At the HSE level, the (110) face of Co$_5$Mn (P4/mmm) (10.3 Å film) (remark: doubtful: it includes the strain energy of another functional's geometry) shows a surface energy of 1.19 J m⁻². At the HSE level, V$_{Hf}^{0}$ (site 4 of 4) in ordered Hf$_{0.875}$Zr$_{0.125}$N (P-1) (32-atom cell) shows a N(E) within ~0.4 eV of E$_F$ of 0.209 states/eV per atom. At the r2SCAN+D4 level, the (100) face of ordered Cd$_{0.2}$Hg$_{0.4}$Zn$_{0.4}$Se (I-4m2) (6.3 Å film) shows a surface energy of 0.42 J m⁻². At the r2SCAN+D3(BJ)-ATM level, the (11-20) face of Ga$_4$ZnAs$_4$S (R3m) (4.0 Å film) shows a computed electronic band gap of 1.94 eV.